Computed values

DFT-LDA run on (110) ZnO surface (F-43m), d_slab = 6.4 Å finished: computed direct gap E_g,dir = 1.345 eV; vs expt.: bulk ZnO (zinc blende, F-43m): band gap 3.27 eV